O_i near the SiO2/Si-strained Si0.75Ge0.25(001) interface, 1.0 Å into the Si0.75Ge0.25 from interface 2, bonded to 2 Si at charge 0 by TASK (remark: one site in one model; shallow levels aren't counted) -> stable charge state q for EF anywhere in the Si0.75Ge0.25 band gap 0.00 e
Sn on Si's site near the interface of pseudomorphic Si0.75Ge0.25 on Si(001), 2.0 Å into the Si from interface 1, at a site bonded to 4 Si by hybrid DFT (HSE06) (remark: one site in one model; shallow levels aren't counted) -> stable charge state q for EF anywhere in the Si0.75Ge0.25 band gap 0.00 e